{"compound": "Al₄Cu₃Pt", "space_group": "Im3̄m, cubic", "method": "HISS", "bulk modulus B [GPa]": 149}
{"compound": "HgSn₂Pb₂S₅", "space_group": "Cm, monoclinic", "system": "Cm order with 38% unlike pairs", "method": "r²SCAN", "ρ_calc [g/cm^3]": 6.505, "avg. NN distance r_NN [Å]": 2.647, "a [Å]": 34.15, "lattice parameter b [Å]": 4.199, "c [Å]": 7.325, "β (conventional cell) [°]": 100.1}
{"compound": "MgCd2Y3Au2Ag", "space_group": "Ama2", "method": "TM", "remark": "doubtful: it includes the strain energy of another functional's geometry", "E − E(Amm2 order, 67% unlike pairs) [meV atom⁻¹]": 2.419}
{"compound": "CrCdTlBr₆", "space_group": "P312, trigonal", "method": "GGA-PBEsol", "a [Å]": 6.837, "c [Å]": 7.016, "ρ_calc [g/cm^3]": 4.958, "avg. NN distance r_NN [Å]": 2.606}
{"compound": "ZnCuO₂", "space_group": "P3m1, trigonal", "system": "+1% uniaxial strain along [1-100]", "method": "r²SCAN", "volume [Å³ per atom]": 12}
{"compound": "MoTaTi₂C₃", "space_group": "P1̄, triclinic", "system": "P-1 order with 60% unlike pairs", "method": "r²SCAN", "volume [Å³ per atom]": 12}
{"compound": "Sn₃Ag₂Ba", "space_group": "P6/mmm, hexagonal", "method": "SevenNet-l3i5 (machine-learned potential)", "formation energy [eV/atom]": -0.3}
{"compound": "ZnHg₃Cd₂S₆", "space_group": "Cm, monoclinic", "system": "at 8 GPa", "method": "EV93", "calculated minimum direct energy gap [eV]": 1.158}
{"compound": "In₂AlMnCa", "space_group": "P4/mmm, tetragonal", "system": "on the lattice of BaMnAlIn2", "method": "rMS-RPBEl", "remark": "doubtful", "net magnetic moment μ [μB per atom]": 0.4}
{"compound": "Al₄Li₃RbH₄", "space_group": "Pm, monoclinic", "method": "HSE", "calculated band gap [eV]": 0.5}
{"compound": "boron nitride (BN)", "space_group": "Fmm2, orthorhombic", "system": "+3% shear strain between [100] and [010]", "method": "LDA", "average electron effective mass [m_0]": 0.45}
{"compound": "W₆Nb", "space_group": "C2/m, monoclinic", "method": "GFN1-xTB (tight binding)", "lowest zone-center optical phonon frequency (negative if imaginary) [1/cm]": 86.27}